Simulation summary

1. orthorhombic Mn2InB2 in Cmmm, no. 65, +1.8% shear, axes [001] and [100]: DFT (LDA) calculated VBM–CBM gap 0.00 eV
2. monoclinic SnSi11 in Cm, no. 8, pressure: 4 GPa: GFN1-xTB (tight binding) calculated VBM–CBM gap 0.19 eV
3. MnFeCo2Ni4 in Pmm2, +2.4% uniaxial strain along [001]: DFT-PBEsol calculated VBM–CBM gap 0.00 eV
4. orthorhombic ordered Cd0.25Hg0.5Zn0.25Te in Pmm2, no. 25, uniaxial strain ε = +1.2% along [001]: DFT-PBE calculated VBM–CBM gap 0.00 eV
5. trigonal ordered MgS0.5Se0.5 in P3m1, no. 156: DFT-r2SCAN calculated VBM–CBM gap 3.54 eV
6. rhombohedral SnPbSi6 in R3m, no. 160, ε_biax = -1% in the (0001) plane: DFT (LDA) calculated VBM–CBM gap 0.00 eV
7. zinc-blende GaN in F-43m: HSE06@PBE calculated VBM–CBM gap 2.74 eV; vs experiment: band gap 3.23 eV (zincblende, 298 K)
8. tetragonal MgAl2S2Se2 in I41md, no. 109, ε_biax = +3.6% in the (001) plane: DFT-PBE calculated VBM–CBM gap 1.55 eV